First-principles data

| Compound | Space group | Functional | Remark | Result |
|---|---|---|---|---|
| AlInN4Sc2 | Cm | PBEsol | without LO-TO splitting | highest zone-center phonon 645 cm-1 |
| BaSrAg2P2 | P-3m1 | PBEsol+D3(BJ) | - | formation energy -0.80 eV/atom |
| Zn4S3Te | R3m | HSE06 | - | calculated smallest direct gap 1.208 eV |
| CdKNaS2 | I-4m2 | r2SCAN | - | lowest optical phonon at the zone centre (negative if imaginary) 31.91 cm⁻¹; mean electronic relative permittivity 4.146; long-wavelength refractive index (mean over directions) 2.036 |
| cubic calcium zirconium hexafluoride | - | LDA | - | formation energy -4.03 eV/atom |
| In2Al3P2As3 | R3m | AM05 | - | calculated smallest direct gap 0.814 eV |
| Pb2S5Sn2Zn | R-3m | LDA | - | calculated band gap 0.00 eV |
| CuIrNb2 | P4/mmm | PBEsol | - | lowest optical phonon at the zone centre (negative if imaginary) 120.7 cm⁻¹; resistivity from phonons at 300 K (in the basal plane) 23.63 μΩ cm; resistivity from phonons at 300 K (along c) 33.32 μΩ cm; electron-phonon coupling constant λ 0.964; electrons' mean free path at 300 K 3.182 nm |